ordered Sn0.6Si0.4 (R3m) by optPBE-vdW → formation energy per atom 0.14 eV per atom
AgLaCuGa2 (I-4m2) by AM05 → formation energy per atom -0.42 eV per atom
Sr2AgAuNi2Si4 (C222) by r2SCAN+rVV10 → formation energy per atom -0.42 eV per atom
NbMoIr2Al4 (P-4m2) by DFT (r2SCAN) → near-Fermi-level density of states (DOS, window half-width ≈ 0.2 eV) 0.502 states/eV per atom
Ir2SbAsSe2 (P21), -2.25% uniaxial strain along [001] by DFT (r2SCAN) → atomic volume 18.7 A^3/atom
RhAsTe (Pca21) by DFT-PBEsol (remark: doubtful) → static εr 31.3
ordered LaMn2Al1.5Ga0.5C (I4mm) by DFT (r2SCAN) (remark: doubtful: the reference from which the result counts may be unsound) → E_mix (ref. LaMn2Al2C and LaMn2Ga2C, both P4/mmm) -27.12 meV/atom
ordered Ga0.5Al0.5N (Pmmn), under 8 GPa pressure by DFT (r2SCAN) → minimum optical phonon frequency ω_min at the Γ point (imaginary modes negative) 171.3 cm^-1, mean κ_lat (T = 300 K) 27.16 W/mK, κl,avg (300 K, no isotope scattering) 27.39 W/mK